r²SCAN predicts that an In atom (bonded to 6 O at 2.05 to 2.28 Å) in amorphous In-Zn mixed oxide with a molar In-to-Zn ratio of 2:1 (no defects, quench #6) (remark: such values missed their lab check, which had only other elements; a learned potential made the glass) has a C_Q (e²qQ/h) of ¹¹⁵In of -247 MHz and an electric-field-gradient (EFG) asymmetry η of 0.73. r²SCAN gives an In atom (bonded to 5 O at 2.10 to 2.30 Å) in amorphous In-Zn mixed oxide with a molar In-to-Zn ratio of 5:1 (no defects, quench #7) (remark: such values missed their lab check, which had only other elements; a learned potential made the glass) a C_Q (e²qQ/h) of ¹¹⁵In of 181 MHz and an electric-field-gradient (EFG) asymmetry η of 0.48.